Computed values

When inverse spinel Zn2SnO4 [Imma] is calculated with r2SCAN, the density is 6.42 g/cc, the decomposition energy (negative if stable) is 19 meV/atom and the E_coh is 4.23 eV atom⁻¹. In experiments on Zn2SnO4 (spinel, Fd-3m), the density is 6.393 g/cm³ (X-ray density).
When GaSiO3 [P1] is calculated with r2SCAN, the density is 3.25 g/cc, the decomposition energy (negative if stable) is 113 meV/atom and the E_coh is 5.61 eV atom⁻¹.
We ran r2SCAN on LiLaSe2 [R-3m] and found that its density is 4.83 g/cc, its decomposition energy (negative if stable) is 31 meV/atom and its E_coh is 4.62 eV atom⁻¹.
When Ta2PtSe7 [C2/m] is calculated with vdW-DF3-opt2, the density is 8.38 g/cc and the N(E_F) is 0.11 per eV per atom.
When Ba6Ga2O [P21/c] is calculated with r2SCAN, the density is 4.68 g/cc, the decomposition energy (negative if stable) is 17 meV/atom, the E_coh is 3.13 eV atom⁻¹ and the N(E_F) is 0.75 per eV per atom.
When FeSiB [C2/m] is calculated with r2SCAN, the density is 5.25 g/cc, the decomposition energy (negative if stable) is 58 meV/atom, the E_coh is 5.35 eV atom⁻¹ and the N(E_F) is 0.09 per eV per atom.
We ran r2SCAN on CoPt7 [Fm-3m] and found that its density is 19.76 g/cc, its decomposition energy (negative if stable) is 3 meV/atom, its E_coh is 5.62 eV atom⁻¹ and its N(E_F) is 0.95 per eV per atom.
When SrIr4Bi12 [Im-3] is calculated with r2SCAN+rVV10, the density is 11.98 g/cc, the decomposition energy (negative if stable) is 7 meV/atom, the E_coh is 3.87 eV atom⁻¹ and the N(E_F) is 0.31 per eV per atom.
When Ca4RuO6 [R-3c] is calculated with r2SCAN, the density is 4.25 g/cc, the decomposition energy (negative if stable) is 15 meV/atom and the E_coh is 5.56 eV atom⁻¹.
We ran r2SCAN+rVV10 on La4Bi3Te [R-3m] and found that its density is 7.62 g/cc, its decomposition energy (negative if stable) is 10 meV/atom, its E_coh is 4.84 eV atom⁻¹ and its N(E_F) is 0.31 per eV per atom.
We ran r2SCAN+rVV10 on CoSn3 [Cmce] and found that its density is 8.36 g/cc, its decomposition energy (negative if stable) is 40 meV/atom, its E_coh is 3.81 eV atom⁻¹ and its N(E_F) is 0.33 per eV per atom.
We ran optB86b-vdW on Si2Te [Pmmn] and found that its density is 4.10 g/cc, its decomposition energy (negative if stable) is 102 meV/atom and its N(E_F) is 0.14 per eV per atom.
When inverse perovskite Ba3PbO is calculated with r2SCAN+rVV10, the density is 6.50 g/cc, the decomposition energy (negative if stable) is -67 meV/atom, the E_coh is 4.17 eV atom⁻¹ and the N(E_F) is 0.02 per eV per atom.
When Sc2BiTe [Pbcm] is calculated with r2SCAN, the density is 6.62 g/cc, the decomposition energy (negative if stable) is -17 meV/atom, the E_coh is 4.26 eV atom⁻¹ and the N(E_F) is 0.50 per eV per atom.
We ran r2SCAN on γ′-NbCo3 (without spin polarization) and found that its density is 9.59 g/cc, its E_coh is 5.13 eV atom⁻¹ and its N(E_F) is 0.667 per eV per atom.
We ran r2SCAN on BaGe3 [P63/mmc] and found that its density is 5.66 g/cc, its decomposition energy (negative if stable) is 83 meV/atom, its E_coh is 3.81 eV atom⁻¹ and its N(E_F) is 0.34 per eV per atom.
When Rh2O3(II)-type Al2O3 is calculated with r2SCAN, the density is 4.07 g/cc, the decomposition energy (negative if stable) is 101 meV/atom and the E_coh is 6.35 eV atom⁻¹. When Al2O3 (hexagonal, R-3c) is measured, the density is 4 g/cm³. When Al2O3 (phase not stated) is measured, the cohesive energy is 6.39 eV per atom.
When Gd3HgC [Pm-3m] is calculated with r2SCAN, the density is 9.38 g/cc, the decomposition energy (negative if stable) is 18 meV/atom, the E_coh is 4.45 eV atom⁻¹ and the N(E_F) is 0.48 per eV per atom.
We ran r2SCAN+rVV10 on MgCdTe2 [P-4m2] and found that its density is 4.79 g/cc, its decomposition energy (negative if stable) is 3 meV/atom and its E_coh is 2.79 eV atom⁻¹.
We ran r2SCAN on LiBS2 [I-42d] and found that its density is 2.30 g/cc, its decomposition energy (negative if stable) is 4 meV/atom and its E_coh is 4.32 eV atom⁻¹.
When Sc2RhGa [Fm-3m] is calculated with r2SCAN+rVV10, the density is 6.23 g/cc, the decomposition energy (negative if stable) is 61 meV/atom, the E_coh is 5.14 eV atom⁻¹ and the N(E_F) is 0.49 per eV per atom.
When BaCu2SnS4 [Ama2] is calculated with r2SCAN+rVV10, the density is 4.61 g/cc, the decomposition energy (negative if stable) is -7 meV/atom and the E_coh is 4.26 eV atom⁻¹. In the lab, BaCu2SnS4 (trigonal, P31) shows a density of 4.616 g/cm³ (X-ray density from lattice parameters).
We ran r2SCAN+rVV10 on LaCCl [C2/m] and found that its density is 4.47 g/cc, its decomposition energy (negative if stable) is 33 meV/atom, its E_coh is 5.96 eV atom⁻¹ and its N(E_F) is 0.35 per eV per atom.
When AgAuS [P21/m] is calculated with r2SCAN, the density is 8.16 g/cc, the decomposition energy (negative if stable) is 53 meV/atom and the E_coh is 3.16 eV atom⁻¹. When AgAuS (petrovskaite) is measured, the density is 9.44 g/cm³ (X-ray density).
We ran r2SCAN on La12Ni23Rh36Au [P-6m2] and found that its density is 9.91 g/cc, its decomposition energy (negative if stable) is 12 meV/atom, its E_coh is 5.27 eV atom⁻¹ and its N(E_F) is 0.90 per eV per atom.
When LiZn2GaS4 [I-42m] is calculated with r2SCAN+rVV10, the density is 3.59 g/cc, the decomposition energy (negative if stable) is 2 meV/atom and the E_coh is 3.62 eV atom⁻¹.
We ran r2SCAN+rVV10 on Hf4PbC3 [P63/mmc] and found that its density is 13.22 g/cc, its decomposition energy (negative if stable) is 3 meV/atom, its E_coh is 7.58 eV atom⁻¹ and its N(E_F) is 0.25 per eV per atom.
We ran r2SCAN+D4 on Zr2PSe2 [R-3m] and found that its density is 5.45 g/cc, its decomposition energy (negative if stable) is 6 meV/atom and its N(E_F) is 0.30 per eV per atom.
When Cu2SiTeSe2 [Imm2] is calculated with r2SCAN, the density is 5.44 g/cc, the decomposition energy (negative if stable) is 25 meV/atom and the E_coh is 3.57 eV atom⁻¹.
When Ba24Bi15O60(AsO4) [R3m] is calculated with r2SCAN, the density is 6.54 g/cc, the decomposition energy (negative if stable) is 95 meV/atom and the E_coh is 4.53 eV atom⁻¹.
We ran r2SCAN on Zn4SeS3 [R3m] and found that its density is 4.46 g/cc, its decomposition energy (negative if stable) is 10 meV/atom and its E_coh is 3.10 eV atom⁻¹.
We ran r2SCAN on Rb16K7PbRh8Cl48 [Cm] and found that its density is 2.77 g/cc, its decomposition energy (negative if stable) is 25 meV/atom and its E_coh is 3.27 eV atom⁻¹.